Calculated properties

According to r2SCAN, Sm₂Lu₂BiSb (No. 107) (remark: 4f moments left out; the magnetic order is undecided) has a net moment of 0.18 μB per atom.
According to r²SCANh, Li₂PbGeS₄ (No. 121) has a net moment of 0.00 μB per atom.
According to PBE, Li₃Y₂Sb₃ (No. 166) has a net moment of 0.00 μB per atom.
According to r²SCAN+U, SrLa₂Fe₂O₇ (No. 107) has a net moment of 0.00 μB per atom.